Calculated properties

gaseous Hf(SiMe3)(OMe)3, name: trimethoxo(trimethylsilyl)hafnium; B2GP-PLYP-D3(BJ)//ωB97X-D3(BJ) (remark: not checked against measurements; the ion is at best metastable; a dipole-bound anion wouldn't show in this basis); electron affinity E(optimized neutral) − E(optimized anion): -0.46 eV